1. isolated Sn adatom at the B-type step (triangular microfacet) on Ag(111): r²SCAN+rVV10 (remark: the adatom is metastable, as it's lower once it enters or rearranges the surface) d(Ag)_min at the bottom of the step 2.83 Å, Bader charge at the step's foot 0.27 e, Hirshfeld spin moment, absolute value, at the step's foot 0.00 Bohr magnetons